DFT results

With DFT-PBEsol, we obtain for MoAlB4 (P6/mmm) an energy of formation of -0.21 eV/atom.
Calculations on BeZn3Te4 (P-43m) with DFT-PBEsol yield a volume of 26.4 Å³/atom.
With PET-OMat-S (machine-learned potential), we obtain for Cu2SnSb (P-6m2) a highest zone-centre vibration of the computed cell of 217.0 cm⁻¹.
With Stillinger-Weber (force field), we obtain for CdZn3Se3Te (Cm) (+1.5% uniaxial strain along [001]) a volume of 25.5 Å³/atom.
Calculations on Al6GaP4As3 (R3m) with DFT-r2SCAN yield a mean electron mass of 0.34 m_e.
With DFT-PBEsol, we obtain for PdTe5 (P2/m) (+3.6% shear strain between [100] and [010]) a lowest optical phonon at the zone centre (negative if imaginary) of 60.60 cm⁻¹.
Calculations on Zr5Ir (Cmmm) with WC yield a density of states within about 0.2 eV of the Fermi level of 1.504 states/eV per atom.
Calculations on HfZr3C2As2 (P3m1) with DFT-r2SCAN yield a resistivity from phonons at 300 K (in the basal plane) of 30.48 μΩ cm, a resistivity from phonons at 300 K (along c) of 119.9 μΩ cm, an electron-phonon coupling constant λ of 0.645 and an electrons' mean free path at 300 K of 3.695 nm.
Calculations on Mo2Ru3Ni (P3m1) (shear strain of +2.25% between the [11-20] and [1-100] directions) with OFR2 yield a density of states within about 0.2 eV of the Fermi level of 1.058 states/eV per atom.
With PET-MAD-S 1.6 (machine-learned potential), we obtain for InMgF3 (Pm-3m) a volume of 13.6 Å³/atom.
With PET-OMAD-S (machine-learned potential), we obtain for Mo2CoB2 (Immm) (biaxial ε_∥ = +0.5%, (001) plane) (remark: without LO-TO splitting) a top optical phonon of 609 cm-1.
Calculations on AlNbO4 (P21212) with DD-r2SCANH yield a theoretical smallest direct gap of 4.727 eV.
Calculations on Ga3BN2P2 (P-4m2) with PET-OMAD-S (machine-learned potential) yield an energy of formation of -0.35 eV/atom.
Calculations on Mg4STe3 (R3m) with DFT-PBEsol yield an energy of formation of -0.93 eV/atom.
Calculations on ZrTiSe4 (P2/m) (+3% biaxial strain in the (100) plane, other dimensions held) with rVV10 (remark: doubtful: the average over energy may be far from the value at the Fermi level itself, and can even change the other way) yield a density of states within about 0.2 eV of the Fermi level of 0.226 states/eV per atom.
With BEEF-vdW, we obtain for V3Zn6Al2Ga (C2/m) a volume of 14.3 Å³/atom.
Calculations on LaLu2Cu (P4mm) with SevenNet-l3i5 (machine-learned potential) (remark: without LO-TO splitting) yield a top optical phonon of 119 cm-1.
Calculations on LaNiZn (P4/nmm) with HISS yield a theoretical band gap of 0.00 eV.
With Stillinger-Weber (force field), we obtain for CdHgZn2Se4 (Cm) a volume of 25.2 Å³/atom.
Calculations on La2PtGe3 (Pmm2) with DFT-r2SCAN yield a lattice constant a of 4.309 Å, a lattice constant b of 4.427 Å, a lattice constant c of 7.330 Å, a density of 8.202 g/cm³, a mean distance to the nearest neighbour of 2.723 Å and a mean distance from Ge to its 3 nearest neighbours of 2.509 Å.
Calculations on CsVOBrCl3 (P1) with DFT-PBEsol yield a volume of 28.1 Å³/atom.
With WC, we obtain for LaCuOSe (P4/nmm) (lattice fixed to that of LaCuOTe) a theoretical band gap of 0.82 eV. Experimentally, unstrained LaCuOSe (P4/nmm) has a band gap of 2.8 eV (direct).
With EAM (force field), we obtain for MgZrNi4 (F-43m) a bulk modulus of 144 GPa.
Calculations on CaTiNi2 (P4/mmm) with DFT-r2SCAN yield a lattice constant a of 3.091 Å, a lattice constant c of 6.811 Å, a density of 5.240 g/cm³ and a mean distance to the nearest neighbour of 2.659 Å.